Computed values

According to r2SCAN+rVV10, CuBe2GaS4 (space group I-4) has a calculated VBM–CBM gap of 2.48 eV.